h-BN (space group P6_3/mmc) / DFT-LDA / electron band mass: 0.46 m_0
Ba3HfO9Ti2 (space group Pmm2) / SevenNet-l3i5 (machine-learned potential) (remark: without LO-TO splitting) / highest Γ-point phonon frequency: 667 1/cm